Relaxed structures from a DFT study of N on C's site next to a vacancy of Si in SiC (F-43m)

They can include metastable forms and reference structures, such as a clean host or a free molecule. Learned potentials proposed many of the starting structures, and made any amorphous part.

A periodic cell (C127NSi127, net moment 3 μB), relaxed in HSE06:
255
Lattice="-8.6979 8.6979 8.6979 8.6979 -8.6979 8.6979 8.6979 8.6979 -8.6979" pbc="T T T"
Si 6.526 8.693 -6.523
C 9.786 7.606 -5.438
C 7.611 9.783 -5.437
Si 10.87 6.511 -4.358
Si 4.348 4.35 -4.348
Si 8.696 4.346 -4.348
Si 6.523 6.522 -4.35
Si 8.698 8.695 -4.349
C 3.261 3.261 -3.261
C 7.608 3.262 -3.26
C 11.958 3.261 -3.262
C 5.435 5.437 -3.261
C 9.785 5.434 -3.263
C 3.26 7.617 -3.254
C 7.611 7.608 -3.262
C 5.434 9.773 -3.271
Si 4.348 2.174 -2.174
Si 8.698 2.176 -2.174
Si 13.046 2.175 -2.174
Si 2.175 4.348 -2.172
Si 6.522 4.349 -2.173
Si 10.872 4.349 -2.174
Si 4.348 6.525 -2.172
Si 8.698 6.522 -2.175
Si 2.173 8.707 -2.162
Si 6.523 8.697 -2.175
Si 4.337 10.866 -2.182
C 3.261 1.086 -1.087
C 7.612 1.09 -1.088
C 11.96 1.088 -1.086
C 16.303 1.09 -1.087
C 5.435 3.261 -1.087
C 9.785 3.263 -1.086
C 3.262 5.436 -1.086
C 7.609 5.437 -1.086
C 1.087 7.612 -1.085
C 5.434 7.613 -1.085
C 9.787 7.606 -1.087
C 3.26 9.805 -1.063
C 7.62 9.773 -1.085
C 1.107 11.958 -1.063
Si 8.705 0.007 -0.001
Si 13.047 -0.001 0.001
Si 2.173 2.173 -0.001
Si 6.523 2.174 0
Si 10.874 2.177 0.001
Si -0.001 4.348 0
Si 4.349 4.348 0
Si 8.697 4.35 0.001
Si 2.174 6.523 0.001
Si 6.521 6.525 0.001
Si -0.002 8.697 0.003
Si 4.347 8.7 0.002
Si 2.189 10.888 0.044
Si 0.002 13.045 0.002
C 3.259 -1.085 1.089
C 7.623 -1.074 1.088
C 11.959 -1.088 1.087
C 1.085 1.088 1.088
C 5.436 1.086 1.088
C 9.789 1.091 1.088
C 14.135 1.085 1.089
C -1.088 3.262 1.088
C 3.262 3.261 1.086
C 7.609 3.261 1.087
C 11.96 3.263 1.089
C 1.087 5.436 1.086
C 5.435 5.436 1.087
C 9.782 5.438 1.089
C 3.261 7.611 1.088
C 7.602 7.617 1.089
C 1.081 9.78 1.089
C 5.411 9.805 1.089
C -1.088 11.959 1.088
C 1.107 14.11 1.089
C -1.081 16.301 1.089
N 3.141 11.84 1.207
Si 4.337 -2.167 2.181
Si 8.697 -2.174 2.176
Si 2.173 0.002 2.176
Si 6.523 0 2.176
Si 10.872 0 2.174
Si 0 2.175 2.175
Si 4.349 2.173 2.176
Si 8.697 2.174 2.174
Si 13.047 2.174 2.176
Si -2.175 4.349 2.175
Si 2.176 4.349 2.172
Si 6.521 4.348 2.173
Si 10.871 4.35 2.176
Si 0 6.523 2.173
Si 4.348 6.523 2.174
Si 8.692 6.526 2.175
Si 2.171 8.696 2.178
Si 6.511 8.707 2.176
Si -0.003 10.869 2.178
Si 4.305 10.888 2.159
Si -2.175 13.046 2.174
Si 2.189 13.003 2.159
Si 0.009 15.209 2.176
C 5.411 11.958 3.242
C 3.26 14.11 3.242
C 7.62 -3.263 3.274
C 11.958 -3.26 3.264
C 5.434 -1.077 3.274
C 9.785 -1.086 3.264
C 14.133 -1.092 3.259
C 3.261 1.088 3.263
C 7.611 1.088 3.264
C 11.958 1.086 3.261
C -3.262 3.262 3.263
C 1.091 3.262 3.258
C 5.437 3.261 3.264
C 9.783 3.261 3.261
C -1.086 5.437 3.259
C 3.262 5.436 3.261
C 7.605 5.436 3.259
C 1.086 7.608 3.263
C 5.433 7.612 3.262
C 9.782 7.612 3.261
C -1.09 9.784 3.263
C 3.259 9.78 3.267
C 7.606 9.787 3.26
C -3.263 11.961 3.261
C 1.081 11.958 3.267
C -1.087 14.132 3.262
Si 6.523 -2.174 4.35
Si 13.045 -0.006 4.345
Si -2.174 2.173 4.349
Si 2.174 2.175 4.349
Si 10.871 2.173 4.347
Si 4.349 4.348 4.35
Si 8.692 4.348 4.345
Si 0.007 4.351 4.342
Si -2.171 6.528 4.343
Si 2.176 6.523 4.349
Si 6.521 6.524 4.348
Si 0 8.699 4.348
Si 8.694 8.699 4.348
Si -2.175 10.874 4.349
Si 6.511 10.871 4.34
Si 4.347 13.045 4.347
Si 8.702 -4.35 4.355
Si 10.871 -2.172 4.354
Si 4.347 0.005 4.355
Si 8.698 0.001 4.352
Si 6.526 2.174 4.354
Si -4.349 4.35 4.351
Si 4.346 8.697 4.35
Si 2.171 10.869 4.351
C 5.434 -3.263 5.434
C 9.787 -3.262 5.441
C 3.26 -1.095 5.43
C 7.611 -1.087 5.439
C 1.088 1.085 5.435
C 5.435 1.09 5.441
C 9.787 1.089 5.441
C -1.075 3.262 5.423
C 3.261 3.262 5.437
C 7.616 3.261 5.444
C 11.957 3.26 5.434
C -3.257 5.442 5.429
C 1.089 5.437 5.434
C 5.437 5.436 5.437
C 9.773 5.435 5.426
C -1.086 7.613 5.434
C 3.262 7.609 5.438
C 7.608 7.611 5.436
C -3.262 9.788 5.434
C 1.086 9.784 5.439
C 5.433 9.785 5.435
Si 6.521 -4.349 6.522
Si 4.348 -2.176 6.522
Si 8.698 -2.174 6.525
Si 2.173 -0.005 6.521
Si 6.523 0.001 6.525
Si -0.001 2.173 6.523
Si 4.348 2.176 6.526
Si 8.707 2.173 6.536
Si 2.173 4.349 6.524
Si 6.524 4.349 6.525
Si 10.866 4.338 6.516
Si -2.161 4.368 6.509
Si -4.331 6.538 6.509
Si 0.005 6.528 6.52
Si 4.349 6.522 6.525
Si 8.697 6.524 6.523
Si -2.171 8.704 6.52
Si 2.176 8.698 6.524
Si 6.521 8.699 6.523
C -3.128 3.138 7.477
C -5.561 5.57 7.477
C 5.435 -5.435 7.611
C 9.782 -5.437 7.609
C 3.262 -3.263 7.611
C 7.609 -3.262 7.61
C 5.435 -1.088 7.61
C 3.26 1.085 7.609
C 7.611 1.088 7.613
C 1.085 3.262 7.611
C 5.435 3.262 7.612
C -1.081 5.442 7.605
C 3.261 5.436 7.611
C 7.613 5.434 7.613
C -3.257 7.618 7.605
C 1.089 7.613 7.61
C 5.437 7.61 7.612
C 9.773 7.621 7.613
Si 8.692 -8.693 8.699
Si 6.521 -6.522 8.699
Si 4.349 -4.349 8.699
Si 2.175 -2.176 8.699
Si 6.522 -2.176 8.698
Si 0.004 -0.006 8.699
Si 4.348 -0.001 8.698
Si -2.168 2.168 8.709
Si 2.173 2.174 8.697
Si 6.523 2.175 8.699
Si -0.002 4.35 8.697
Si 4.348 4.349 8.698
Si -6.53 6.531 8.709
Si -2.161 6.538 8.68
Si 2.173 6.523 8.698
Si 6.524 6.522 8.699
Si -4.349 8.696 8.697
C 5.435 -3.262 9.786
C 3.261 -1.088 9.786
C 7.608 -1.089 9.785
C 1.087 1.086 9.786
C 5.435 1.088 9.784
C -1.085 3.26 9.787
C 3.26 3.263 9.784
C 1.085 5.436 9.786
C 5.435 5.435 9.785
C -3.128 5.57 9.909
Si 4.348 -2.174 10.873
Si 2.174 0 10.873
Si 6.523 0 10.871
Si 0.001 2.173 10.874
Si 4.348 2.177 10.87
Si -2.168 4.338 10.879
Si 2.173 4.35 10.873
Si 4.348 6.521 10.871
C 3.261 -3.261 11.961
C 5.436 -1.085 11.957
C 3.261 1.091 11.956
C 1.087 3.261 11.961
Si 2.172 -2.174 13.047
Si 4.35 0.007 13.04
Si 2.174 2.174 13.047
C 3.261 -1.074 14.121
C 1.084 1.088 14.133
C -1.096 3.261 14.128
Si 2.172 0 15.221
Si -0.005 2.174 15.219

A periodic cell (C127NSi127, net moment 1 μB), relaxed in HSE06:
255
Lattice="-8.6979 8.6979 8.6979 8.6979 -8.6979 8.6979 8.6979 8.6979 -8.6979" pbc="T T T"
Si 6.527 8.692 -6.523
C 9.787 7.607 -5.438
C 7.611 9.783 -5.437
Si 10.87 6.511 -4.358
Si 4.348 4.35 -4.348
Si 8.696 4.346 -4.346
Si 6.524 6.522 -4.35
Si 8.698 8.695 -4.349
C 3.261 3.262 -3.261
C 7.608 3.263 -3.259
C 11.958 3.261 -3.261
C 5.435 5.437 -3.261
C 9.785 5.434 -3.262
C 3.26 7.617 -3.254
C 7.61 7.609 -3.262
C 5.433 9.774 -3.271
Si 4.348 2.175 -2.175
Si 8.698 2.177 -2.174
Si 13.046 2.174 -2.174
Si 2.174 4.348 -2.173
Si 6.522 4.35 -2.173
Si 10.872 4.349 -2.174
Si 4.348 6.525 -2.173
Si 8.698 6.522 -2.175
Si 2.173 8.707 -2.162
Si 6.522 8.698 -2.175
Si 4.335 10.867 -2.183
Si 2.178 13.03 -2.176
C 3.261 1.087 -1.087
C 7.612 1.091 -1.088
C 11.96 1.087 -1.086
C 16.306 1.087 -1.087
C 5.435 3.262 -1.087
C 9.785 3.263 -1.086
C 3.262 5.436 -1.087
C 7.609 5.438 -1.086
C 1.087 7.611 -1.085
C 5.433 7.613 -1.085
C 9.785 7.608 -1.087
C 3.26 9.805 -1.063
C 7.614 9.778 -1.085
C 1.11 11.958 -1.061
Si -0.002 0.001 0.002
Si 4.35 0.001 -0.001
Si 8.704 0.008 -0.002
Si 13.047 -0.001 0.001
Si 2.173 2.174 -0.001
Si 6.523 2.175 0
Si 10.874 2.177 0
Si 4.349 4.349 0
Si 8.697 4.35 0.001
Si 2.174 6.523 0.001
Si 6.521 6.525 0.001
Si -0.002 8.696 0.003
Si 4.346 8.7 0.002
Si 8.699 8.695 0.002
Si 2.189 10.885 0.049
Si 6.522 10.872 0.012
Si 0.004 13.045 0.003
C 3.26 -1.081 1.091
C 7.622 -1.074 1.086
C 11.958 -1.088 1.087
C 1.086 1.088 1.088
C 5.436 1.087 1.088
C 9.788 1.091 1.087
C 14.136 1.084 1.088
C -1.088 3.262 1.087
C 3.262 3.261 1.086
C 7.61 3.262 1.088
C 11.96 3.263 1.088
C 1.087 5.436 1.086
C 5.435 5.436 1.088
C 9.782 5.438 1.088
C 3.26 7.61 1.089
C 7.602 7.617 1.089
C 1.08 9.777 1.09
C 5.409 9.806 1.089
C -1.086 11.959 1.088
C 1.11 14.108 1.09
C -1.08 16.3 1.089
N 3.135 11.831 1.216
Si 4.335 -2.166 2.18
Si 8.695 -2.174 2.175
Si 2.173 0.003 2.177
Si 6.523 0 2.176
Si 10.871 -0.001 2.174
Si -0.001 2.175 2.175
Si 4.349 2.174 2.176
Si 8.697 2.175 2.174
Si 13.047 2.173 2.175
Si -2.175 4.349 2.174
Si 2.176 4.349 2.173
Si 6.522 4.349 2.175
Si 10.871 4.35 2.175
Si 0 6.523 2.173
Si 4.348 6.523 2.175
Si 8.693 6.527 2.176
Si 2.17 8.694 2.179
Si 6.51 8.708 2.176
Si -0.003 10.868 2.179
Si 4.3 10.885 2.163
Si -2.174 13.046 2.174
Si 2.189 12.998 2.162
Si 0.011 15.208 2.176
C 5.409 11.958 3.241
C 3.26 14.11 3.242
C 7.614 -3.263 3.269
C 11.958 -3.26 3.264
C 5.433 -1.077 3.273
C 9.784 -1.086 3.264
C 14.134 -1.092 3.259
C 3.26 1.089 3.264
C 7.611 1.088 3.264
C 11.958 1.085 3.26
C -3.262 3.261 3.262
C 1.09 3.262 3.258
C 5.438 3.261 3.265
C 9.784 3.261 3.261
C -1.086 5.437 3.258
C 3.262 5.436 3.262
C 7.608 5.436 3.262
C 1.085 7.607 3.264
C 5.434 7.611 3.263
C -1.091 9.784 3.263
C 3.258 9.776 3.271
C 7.606 9.787 3.26
C -3.263 11.961 3.261
C 1.08 11.957 3.27
C -1.086 14.131 3.262
Si 6.521 -2.174 4.349
Si 13.045 -0.006 4.344
Si -2.175 2.173 4.349
Si 2.173 2.175 4.35
Si 10.871 2.172 4.346
Si -4.348 4.35 4.349
Si 8.696 4.347 4.348
Si 0.006 4.351 4.342
Si -2.17 6.529 4.341
Si 2.175 6.523 4.35
Si 6.523 6.524 4.349
Si 0 8.699 4.349
Si 8.695 8.698 4.349
Si -2.175 10.875 4.349
Si 6.51 10.871 4.339
Si 4.346 13.045 4.347
Si 8.699 -4.35 4.352
Si 10.871 -2.172 4.353
Si 4.347 0.005 4.355
Si 8.698 0.001 4.352
Si 6.526 2.174 4.355
Si 4.349 4.349 4.351
Si 4.345 8.695 4.352
Si 2.17 10.868 4.353
C 5.433 -3.264 5.434
C 9.785 -3.262 5.439
C 3.259 -1.095 5.43
C 7.61 -1.087 5.438
C 1.086 1.085 5.436
C 5.436 1.09 5.441
C 9.787 1.089 5.44
C -1.076 3.263 5.423
C 3.261 3.262 5.438
C 7.618 3.261 5.445
C 11.958 3.258 5.431
C -3.255 5.443 5.425
C 1.089 5.437 5.435
C 5.437 5.435 5.438
C 9.781 5.433 5.433
C -1.086 7.613 5.434
C 3.262 7.608 5.44
C 7.61 7.61 5.437
C -3.261 9.789 5.434
C 1.085 9.784 5.44
C 5.434 9.784 5.436
Si 6.521 -4.35 6.522
Si 4.348 -2.176 6.522
Si 8.698 -2.174 6.525
Si 2.173 -0.004 6.521
Si 6.524 0.001 6.525
Si -0.003 2.174 6.523
Si 4.348 2.176 6.526
Si 8.709 2.173 6.537
Si 2.173 4.349 6.524
Si 6.525 4.348 6.526
Si -2.163 4.369 6.507
Si -4.324 6.538 6.509
Si 0.004 6.528 6.519
Si 4.349 6.522 6.526
Si 8.7 6.522 6.525
Si -6.523 8.697 6.523
Si -2.17 8.706 6.519
Si 2.175 8.698 6.524
Si 6.523 8.698 6.523
C -3.142 3.151 7.478
C -5.531 5.555 7.492
C 5.435 -5.436 7.611
C 9.782 -5.437 7.609
C 3.261 -3.262 7.611
C 7.609 -3.263 7.61
C 5.435 -1.088 7.61
C 3.26 1.085 7.609
C 7.612 1.087 7.614
C 1.084 3.262 7.611
C 5.436 3.262 7.612
C -1.083 5.443 7.605
C 3.26 5.435 7.612
C 7.614 5.434 7.613
C -7.614 7.614 7.614
C -3.255 7.622 7.604
C 1.089 7.612 7.61
C 5.437 7.609 7.612
Si 6.522 -6.524 8.699
Si 4.349 -4.349 8.698
Si 8.697 -4.35 8.697
Si 2.174 -2.175 8.699
Si 6.521 -2.176 8.698
Si 4.348 0 8.697
Si 2.172 2.174 8.697
Si 6.523 2.175 8.699
Si 4.348 4.349 8.698
Si -0.004 4.351 8.697
Si -6.519 6.525 8.715
Si -2.163 6.54 8.678
Si 2.173 6.523 8.698
Si 6.525 6.521 8.699
C 5.435 -3.262 9.785
C 3.261 -1.087 9.785
C 7.608 -1.09 9.785
C 1.086 1.087 9.786
C 5.435 1.088 9.784
C -1.089 3.261 9.786
C 3.26 3.263 9.784
C 1.084 5.436 9.785
C 5.436 5.435 9.785
C -3.142 5.569 9.896
Si 4.348 -2.174 10.872
Si 2.174 0 10.873
Si 6.523 0.001 10.87
Si -0.001 2.174 10.873
Si 4.348 2.177 10.87
Si -2.176 4.337 10.873
Si 2.172 4.35 10.873
Si 4.348 6.521 10.871
C 3.261 -3.261 11.96
C 1.085 -1.087 11.96
C 5.436 -1.085 11.956
C 3.261 1.091 11.956
C 1.086 3.261 11.96
Si 2.175 -2.174 13.048
Si 4.351 0.007 13.04
Si 2.174 2.174 13.047
C 3.264 -1.076 14.123
C 1.085 1.087 14.134
C -1.096 3.26 14.128
Si -0.005 2.173 15.218

A periodic cell (C127NSi127, charge -1), relaxed in r2SCAN:
255
Lattice="-8.7133 8.7133 8.7133 8.7133 -8.7133 8.7133 8.7133 8.7133 -8.7133" pbc="T T T"
Si 6.539 8.709 -6.534
Si 4.355 4.358 -4.357
Si 6.537 6.535 -4.358
Si 10.899 6.519 -4.376
C 3.267 3.268 -3.268
C 7.621 3.269 -3.265
C 5.445 5.448 -3.267
C 9.804 5.444 -3.271
C 3.266 7.631 -3.26
C 7.625 7.623 -3.268
C 5.442 9.795 -3.273
Si 4.356 2.177 -2.178
Si 8.712 2.179 -2.177
Si 2.178 4.357 -2.179
Si 6.533 4.357 -2.177
Si 10.892 4.356 -2.181
Si 4.356 6.538 -2.177
Si 8.716 6.534 -2.181
Si 2.177 8.724 -2.166
Si 6.535 8.718 -2.177
Si 4.348 10.901 -2.171
Si 2.187 13.062 -2.172
C 3.267 1.09 -1.09
C 7.627 1.093 -1.09
C 11.982 1.09 -1.089
C 5.445 3.268 -1.089
C 9.803 3.27 -1.089
C 3.268 5.446 -1.089
C 7.624 5.448 -1.089
C 1.087 7.624 -1.088
C 5.444 7.628 -1.087
C 3.264 9.822 -1.064
C 1.108 11.977 -1.064
Si -0.001 0.003 0
Si 8.715 0.002 0.003
Si 13.07 0 0
Si 2.178 2.176 -0.002
Si 6.534 2.175 0
Si 10.894 2.181 0
Si 4.357 4.356 -0.001
Si 8.713 4.357 0
Si 2.178 6.536 0
Si 6.533 6.538 0
Si 4.355 8.72 0.002
Si 2.188 10.902 0.049
Si 0.007 13.068 0.002
C 3.268 -1.086 1.09
C 7.637 -1.076 1.081
C 11.981 -1.089 1.089
C 1.089 1.09 1.09
C 5.446 1.088 1.088
C 9.808 1.095 1.088
C 14.161 1.087 1.09
C -1.09 3.268 1.089
C 3.269 3.267 1.087
C 7.624 3.268 1.089
C 11.982 3.27 1.09
C 1.089 5.445 1.088
C 5.445 5.446 1.088
C 9.8 5.448 1.09
C 3.266 7.624 1.089
C 7.616 7.632 1.09
C 1.075 9.789 1.091
C 5.42 9.825 1.089
C -1.089 11.98 1.09
C 1.112 14.134 1.089
C -1.082 16.33 1.09
N 3.119 11.833 1.224
Si 13.069 -2.179 2.177
Si 2.186 -0.005 2.174
Si 6.535 -0.011 2.176
Si 10.889 0 2.178
Si 0.001 2.178 2.178
Si 4.359 2.174 2.177
Si 8.713 2.176 2.178
Si 13.071 2.178 2.181
Si -2.179 4.356 2.18
Si 2.18 4.356 2.176
Si 6.534 4.356 2.177
Si 10.891 4.358 2.181
Si -0.002 6.533 2.178
Si 4.356 6.536 2.178
Si 8.709 6.539 2.179
Si 2.173 8.711 2.183
Si 6.521 8.728 2.177
Si -0.003 10.887 2.183
Si 4.309 10.912 2.161
Si 2.199 13.023 2.161
Si -2.178 13.07 2.178
Si 0.014 15.235 2.177
C 5.42 11.983 3.241
C 3.269 14.134 3.241
C 11.98 -3.265 3.269
C 1.093 -1.094 3.264
C 5.437 -1.085 3.271
C 9.802 -1.088 3.268
C 14.159 -1.092 3.265
C -1.088 1.087 3.267
C 3.267 1.09 3.268
C 7.625 1.089 3.268
C 11.98 1.088 3.267
C -3.268 3.268 3.27
C 1.093 3.268 3.263
C 5.448 3.267 3.269
C 9.801 3.267 3.267
C -1.088 5.446 3.266
C 3.269 5.446 3.267
C 7.621 5.446 3.265
C 1.086 7.62 3.269
C 5.444 7.626 3.267
C -1.094 9.8 3.27
C 3.265 9.793 3.275
C -3.268 11.982 3.267
C 1.08 11.978 3.275
C -1.088 14.157 3.267
Si 6.533 -2.18 4.342
Si 6.519 10.899 4.337
Si 4.354 13.068 4.343
Si 8.709 -4.353 4.351
Si 10.888 -2.175 4.36
Si 0.003 -0.004 4.354
Si 4.36 -0.004 4.351
Si 8.713 0 4.357
Si 13.069 -0.001 4.355
Si -2.177 2.179 4.361
Si 2.18 2.177 4.355
Si 6.538 2.175 4.36
Si 10.892 2.179 4.357
Si -4.355 4.359 4.364
Si 0.005 4.357 4.353
Si 4.358 4.356 4.357
Si 8.711 4.356 4.355
Si -2.177 6.537 4.357
Si 2.178 6.534 4.358
Si 6.534 6.537 4.355
Si -0.002 8.712 4.359
Si 4.353 8.713 4.358
Si -2.18 10.892 4.358
Si 2.174 10.888 4.358
Si -0.001 13.066 4.358
C 5.443 -3.27 5.44
C 9.804 -3.269 5.448
C 3.267 -1.097 5.437
C 7.623 -1.09 5.445
C 1.09 1.087 5.444
C 5.444 1.091 5.448
C 9.804 1.091 5.449
C -1.077 3.271 5.434
C 3.267 3.268 5.446
C 11.978 3.265 5.443
C 1.092 5.447 5.445
C 5.447 5.445 5.446
C 9.794 5.442 5.44
C -3.262 5.452 5.442
C -1.088 7.626 5.445
C 3.268 7.622 5.448
C 7.623 7.625 5.445
C -3.267 9.805 5.445
C 1.087 9.801 5.449
C 5.444 9.804 5.442
C 3.266 11.98 5.445
C 7.63 3.266 5.453
Si 6.531 -4.356 6.528
Si 4.357 -2.182 6.528
Si 8.712 -2.178 6.532
Si 2.179 -0.006 6.529
Si 6.535 -0.001 6.532
Si -0.003 2.179 6.535
Si 4.357 2.178 6.535
Si 8.724 2.177 6.547
Si -2.172 4.373 6.539
Si 2.176 4.356 6.535
Si 6.538 4.356 6.537
Si -4.34 6.541 6.538
Si -0.001 6.536 6.539
Si 4.357 6.534 6.536
Si 8.717 6.536 6.536
Si -6.535 8.711 6.535
Si -2.178 8.713 6.539
Si 2.178 8.712 6.537
Si 6.534 8.716 6.532
Si 4.356 10.893 6.532
C -3.15 3.164 7.506
C -5.55 5.564 7.505
C 7.62 -7.621 7.624
C 5.445 -5.445 7.623
C 9.799 -5.446 7.621
C 3.268 -3.268 7.623
C 7.622 -3.269 7.622
C 1.092 -1.093 7.624
C 5.444 -1.091 7.622
C -1.082 1.081 7.628
C 3.267 1.086 7.621
C 7.624 1.088 7.625
C 1.089 3.267 7.623
C 5.445 3.268 7.625
C 3.267 5.446 7.624
C 7.627 5.444 7.626
C -1.081 5.454 7.621
C -3.26 7.633 7.621
C 1.092 7.627 7.623
C 5.447 7.624 7.624
Si 6.533 -6.534 8.713
Si 4.357 -4.356 8.713
Si 8.712 -4.357 8.711
Si 2.179 -2.18 8.713
Si 6.532 -2.181 8.711
Si 0.002 -0.001 8.713
Si 4.356 -0.001 8.711
Si 8.708 -0.005 8.716
Si -2.182 2.194 8.722
Si 2.176 2.178 8.711
Si 6.535 2.178 8.713
Si -0.008 4.359 8.712
Si 4.356 4.357 8.713
Si -6.52 6.532 8.722
Si -2.202 6.511 8.728
Si 2.175 6.535 8.714
Si 6.538 6.534 8.713
Si -4.355 8.706 8.712
C 5.444 -3.269 9.803
C 3.267 -1.09 9.803
C 7.619 -1.094 9.802
C 1.089 1.089 9.803
C 5.445 1.089 9.801
C -1.087 3.269 9.804
C 3.267 3.269 9.801
C 1.088 5.446 9.802
C 5.446 5.446 9.802
C -3.21 5.504 9.833
Si -2.216 4.381 10.845
Si -4.333 6.497 10.845
Si 4.356 -2.179 10.894
Si 2.177 0.002 10.891
Si 6.533 -0.001 10.891
Si -0.005 2.186 10.888
Si 4.355 2.181 10.889
Si 2.174 4.359 10.891
Si -0.012 6.535 10.889
C 3.267 -3.267 11.983
C 1.087 -1.088 11.98
C 5.446 -1.088 11.979
C -1.094 1.093 11.977
C 3.268 1.094 11.977
C 1.09 3.268 11.981
C -1.086 5.437 11.984
Si 2.179 -2.177 13.075
Si -0.004 0.004 13.067
Si 4.357 0.006 13.066
Si 2.176 2.18 13.068
C 3.27 -1.076 14.147
C 1.086 1.091 14.157
C -1.098 3.267 14.15
Si -0.006 2.179 15.242
C 1.081 -1.082 16.341
